Calculated properties

1. IGZO (P2/m, No. 10), Ga(Zn)–Vac(In), cation-ordered structure, In site coordinated by 6 O, average distance 2.19 Å, total magnetic moment 2 μB for q = +2 and 1 μB for q = +1: HISS (remark: the same atoms are lower as another defect; such barriers missed their lab check, and real ones can be far lower) classical electron capture barrier at charge +2 from the configuration coordinate diagram 0.42 eV, non-radiative electron-capture barrier by Marcus theory, starting from charge state +2 0.46 eV, ΔE_b for hole capture, q = +1 (classical, from potential energy curves along the configuration coordinate) 0.00 eV, Marcus hole-capture barrier, q = +1 0.00 eV
2. zinc-blende gallium arsenide (F-43m, No. 216), As(Ga)–Te(As), charge 0, spin 1/2, about C3v symmetry, nucleus: As with 3 As at 2.51 Å, part of the defect and with the most spin: r2SCAN on HSE06 geometries (remark: the isotropic part lacks core polarization; in a test radical the isotropic part was over 25% off the all-electron value) isotropic hyperfine coupling to arsenic-75 1014 MHz, b(⁷⁵As) (anisotropic hf term, A∥ = a + 2b) 128 MHz